Computed values

La3SmN4 in Pm-3m, no. 221 by MACE-MPA-0 (machine-learned potential) -> formation energy -1.40 eV/atom
Hg4AgPd4 in I4/mmm by MACE-MPA-0 (machine-learned potential) -> formation energy -0.09 eV/atom
Ti2TaCu6 in P6/mmm, no. 191 by DFT-LDA (remark: doubtful: it includes the strain energy of another functional's geometry) -> formation energy -0.06 eV/atom
Au2GaTe3 in Cc, no. 9 by r2SCAN meta-GGA -> formation energy -0.18 eV/atom
HfZr7V6Fe6W4 in R3m, no. 160 by r2SCAN meta-GGA -> formation energy -0.06 eV/atom
KAuSe in Cmcm, no. 63 by DFT-LDA (remark: doubtful: it includes the strain energy of another functional's geometry) -> formation energy -0.63 eV/atom
Cu3O in P-31m, no. 162 by GGA-PBEsol -> formation energy -0.21 eV/atom
ZrSnSe4 in P2/c, no. 13, sheet, layer count 1 by rev-vdW-DF2 -> formation energy -0.72 eV/atom
DyNiSb2 in P4/nmm, no. 129 by MS-PBEl (remark: doubtful: it includes the strain energy of another functional's geometry) -> formation energy -0.76 eV/atom
Sn5S6 in C2/m, no. 12 by r2SCAN+rVV10 -> formation energy -0.51 eV/atom
NaLiTeF6 in P312, no. 149 by WC -> formation energy -2.41 eV/atom
Y6As5Bi in C2/m by GGA-PBEsol -> formation energy -1.46 eV/atom
Zr2NiP2 in P63/mmc, no. 194 by HSE06 hybrid DFT (remark: doubtful: it includes the strain energy of another functional's geometry) -> formation energy -1.47 eV/atom
Hf3Mn2Ir in P4/mmm by GGA-PBEsol -> formation energy -0.45 eV/atom
Ca2LaAg2Al7 in R-3m, no. 166 by r2SCAN+rVV10 (remark: doubtful: it includes the strain energy of another functional's geometry) -> formation energy -0.39 eV/atom
In2AlAs3 in C2221, no. 20 by WC (remark: doubtful: it includes the strain energy of another functional's geometry) -> formation energy -0.30 eV/atom
BaLaPd2P2 in P-3m1 by HSE06 hybrid DFT (remark: doubtful: it includes the strain energy of another functional's geometry) -> formation energy -1.34 eV/atom
AgCuGeSe3 in Cc, no. 9 by r2SCAN meta-GGA -> formation energy -0.26 eV/atom
Ag2In2Sn in P4/mbm, no. 127 by PET-MAD-S 1.6 (machine-learned potential) (remark: doubtful: it relaxed to a cell whose proportions differ from the given one's by over 8%) -> formation energy 0.06 eV/atom
discandium carbide in P-3m1, no. 164 by MACE-MPA-0 (machine-learned potential) -> formation energy -0.47 eV/atom
Ga3Al2PSb4 in R3m, no. 160 by GGA-PBEsol -> formation energy -0.13 eV/atom
Pb5Se2Te3 in I4/mmm by DFT-LDA (remark: doubtful: it includes the strain energy of another functional's geometry) -> formation energy -0.39 eV/atom
Zn2Ge2AsSb3 in C2, no. 5 by GGA-PBEsol -> formation energy 0.00 eV/atom
Hf2NbWC3 in P-1, no. 2 by r2SCAN meta-GGA -> formation energy -0.79 eV/atom